Simulation summary

La₄PdSn (P2₁/m) by DFT (r2SCAN) -> Vzz(Pd) -11.8 ×10²¹ V/m², Pd quadrupolar asymmetry parameter ηQ 0.92, absolute value of eQV_zz/h at the palladium nucleus 188 MHz, position of the highest-frequency peak in the palladium NQR spectrum 50.3 MHz, Vzz(Sn) 3.74 ×10²¹ V/m², Sn quadrupolar asymmetry parameter ηQ 0.47
a-Hf₁₆.₆₇Si₁₆.₆₇O₆₆.₆₇, Agᵢ, ⟨…⟩ over sites by hybrid DFT (HSE06) (remark: this method failed its lab check; a learned potential made the glass; the carrier often lies away from the defect) -> (+/2+) level relative to the valence band maximum 0.59 eV, (+/2+) level's depth below the conduction band minimum 5.35 eV
KYTe2 (R-3m) by r2SCAN + spin-orbit coupling -> a-axis Seebeck coefficient αa (undoped, T = 600 K) 146 μV/K, intrinsic c-axis thermopower at 600 K -769 μV/K
La2Ir2Al (Cmce) by DFT (r2SCAN) -> absolute value of eQV_zz/h at the iridium nucleus 536 MHz, position of the highest-frequency peak in the iridium NQR spectrum 270 MHz
pyrochlore Ge₂O₇Y₂, Gd_Y, in the growth limit that most favours this defect by r2SCAN with HSE06 band edges -> formation energy in the 0 charge state with the Fermi level at the valence band maximum 0.11 eV
Au₂GeLaSi (I4mm), 197Au Mössbauer parameters by DFT (r2SCAN) -> quadrupole splitting ΔEQ of Au -1.13 mm/s, Vzz(Au) -9.97 ×10²¹ V/m², Au quadrupolar asymmetry parameter ηQ 0.68
BiCaF₆ (R-3) by DFT (r2SCAN) -> DOS effective mass md* of the conduction band 9.0 m_0, effective density of states for electrons at room temperature 6.7e+20 per cm³, hole density-of-states effective mass 28 m_0, effective DOS Nv (T = 300 K) 3.7e+21 per cm³, E(VB) − E(VB−1) in the spin channel of the valence-band maximum 2.29 eV
Ga₄Ir₄Ni₅ (I4/m), 193Ir Mössbauer parameters by DFT (r2SCAN) -> quadrupole splitting ΔEQ of Ir 0.76 mm/s, Vzz(Ir) 4.81 ×10²¹ V/m², Ir quadrupolar asymmetry parameter ηQ 0.39
NaGd2OsO6 (P21/c) by DFT (r2SCAN) -> Vzz(Os) 4.64 ×10²¹ V/m², Os quadrupolar asymmetry parameter ηQ 0.60, absolute value of eQV_zz/h at the osmium nucleus 96.4 MHz, position of the highest-frequency peak in the osmium NQR spectrum 51.0 MHz
BaO₄Y₂ (Pnma), n-type carriers by HSE06 + spin-orbit coupling -> thermoelectric power (TEP) at room temperature with doping of 1e+21 per cubic centimetre -19 μV/K
Fe₃Ni₂Rh (Cmmm) by r2SCAN + spin-orbit coupling -> MCA constant 0.58 MJ/m³, magnetic anisotropy energy (MAE) 0.052 meV per magnetic atom, anisotropy field 0.82 T, hardness parameter κ 0.48, upper limit of the energy product 639 kJ/m³
Ca₂Ga₂Sr (C2/m) by DFT (r2SCAN) -> absolute value of eQV_zz/h at the calcium nucleus 3.46 MHz, position of the highest-frequency peak in the calcium NQR spectrum 0.731 MHz, Vzz(Ga) 4.22 ×10²¹ V/m², Ga quadrupolar asymmetry parameter ηQ 0.56, absolute value of eQV_zz/h at the gallium nucleus 17.4 MHz, position of the highest-frequency peak in the gallium NQR spectrum 9.17 MHz
Co₉Si₂Y (I4₁/amd) by r2SCAN + spin-orbit coupling -> Y orbital moment for magnetization along the c axis -0.013 Bohr magnetons, Si orbital moment for magnetization along the c axis -0.001 Bohr magnetons, orbital moment per Y atom (M ∥ a) -0.011 Bohr magnetons, orbital moment per Si atom (M ∥ a) -0.003 Bohr magnetons
C₆H₈AgIN₂ (P-1), hole-type charge carriers by HSE06 + spin-orbit coupling -> thermoelectric power (TEP) at room temperature with doping of 1e+21 per cubic centimetre 17 μV/K
Ba₃O₉OsRu₂ (R-3m) by DFT (r2SCAN) -> absolute value of eQV_zz/h at the osmium nucleus 50.4 MHz, position of the highest-frequency peak in the osmium NQR spectrum 25.2 MHz
FeNi (P-6m2) by r2SCAN + spin-orbit coupling -> Fe orbital moment for magnetization along the c axis 0.057 Bohr magnetons, orbital moment per Fe atom (M ∥ a) 0.052 Bohr magnetons